Task: estimate the r²SCAN result for Cᵢ× in silver chromium telluride AgCrTe₂ (R3m) (28-atom supercell).
Answer: net spin moment of the cell 19 μB and largest spin moment on one atom 3.206 μB

Q: What does GGA-PBEsol give for the (010) surface plane of platinum indium antimonide Pt₄InSb (C2/m) (4.0-Å-thick slab)?
A: The density of states within about 0.2 eV of the Fermi level is 0.530 states/eV per atom.

Q: What does SevenNet-l3i5 (machine-learned potential) give for the (010) surface plane of AgBi₂S₃Br (P2₁/m) (8.0-Å-thick slab)?
A: The surface energy is 0.19 J/m2.

Task: estimate the HSE result for a sheet of ordered WTe₁.₅S₀.₅ (remark: doubtful).
Answer: ionization energy 4.88 eV

Q: What does GGA-PBE give for Ta_Cr× in chromium tantalum oxide CrTaO₄ (Cmmm) (in-plane biaxial strain of -3%, (001)-oriented ({001} in the tetragonal setting), supercell size 24 atoms) (remark: doubtful: the moment doesn't fit the electron count, so bands are partly filled on this k-mesh)?
A: The net spin moment of the cell is 10.37 μB and the largest spin moment on one atom is 2.901 μB.

Task: estimate the LDA result for Bᵢ× in titanium zirconium nitride TiZr₂N₃ (P3̄m1) (24-atom supercell).
Answer: density of states within about 0.4 eV of the Fermi level 0.362 states/eV per atom

Q: What does GGA-PBE give for the (112̄0) surface plane of CuInSSe (R3m) (8.0-Å-thick slab)?
A: The surface energy is 0.27 J/m2.

Task: estimate the GGA-PBEsol result for the lanthanum scandium oxide LaScO₃ (P3m1).
Answer: lattice constant c 5.779 Å, density 5.682 g/cm³ and mean distance from Sc to its 4 nearest neighbours 2.098 Å
In experiments on LaScO3 (perovskite, Pnma), the density is 5.786 g/cm³ (from unit-cell volume).

Task: estimate the rev-vdW-DF2 result for Nb₂Se₃SBr₄ (Cm).
Answer: calculated band gap 0.80 eV

Task: estimate the r2SCAN+D3(BJ) result for As₃P (R3̄m).
Answer: bulk modulus 45 GPa

Q: What does optB86b-vdW give for Cl substituting for Se in MoSSe (P-6m2) (1 in 8) (remark: doubtful)?
A: The net spin moment of the cell is 0.000 μB and the largest spin moment on one atom is 0.000 μB.

Task: estimate the SevenNet-l3i5 (machine-learned potential) result for Hᵢ× in tungsten germanide WGe₂ (I4/mmm) (27-atom cell, Ge-rich growth conditions).
Answer: formation energy 0.97 eV

Q: What does r²SCAN give for Cd substituting for V in CrVO3 (R3c) (1 in 8)?
A: The density of states within about 0.4 eV of the Fermi level is 0.239 states/eV per atom, the spin polarisation near the Fermi level is -99.94 %, the net spin moment of the cell is 11 μB and the largest spin moment on one atom is 2.350 μB.

Q: What does r²SCAN give for the titanium molybdenum tin sulfide TiMo₂SnS₈ (C2/m)?
A: The formation energy is -0.78 eV/atom.

Task: estimate the SevenNet-0+D3(BJ) (machine-learned potential) result for the indium gallium aluminum phosphide InGa₂Al₂P₅ (Imm2).
Answer: bulk modulus 82 GPa

Q: What does GGA-PBE give for ordered Hf₀.₅Zr₀.₅H₂ (C2/m)?
A: The lattice constant a is 5.584 Å, the lattice constant b is 3.514 Å, the lattice constant c is 5.604 Å and the β of the conventional cell is 102.2 °.